Calculated properties

Calculations on BaV2CoO8(10-10) surface (No. 147) (13.4 Å slab) with DFT (PBEsol) yield a density of states within about 0.2 eV of the Fermi level of 0.420 states/eV per atom, a spin polarisation near the Fermi level of -99.00 % and a largest spin moment on one atom of 0.735 μB.
With DFT (LDA), we obtain for GaSb (No. 119) a density of states within about 0.2 eV of the Fermi level of 0.404 states/eV per atom and a mean Fermi velocity of 11.70 10⁵ m/s.
With optB88-vdW, we obtain for TaWN(10-10) surface (No. 157) (4.5 Å slab) a density of states within about 0.2 eV of the Fermi level of 1.013 states/eV per atom.
Calculations on the (110) surface of RuCo4Ni (Amm2) (6.4 Å film) with vdW-DF2 yield a density of states within about 0.2 eV of the Fermi level of 1.601 states/eV per atom, a spin polarisation near the Fermi level of -34.41 % and a largest spin moment on one atom of 1.839 μB.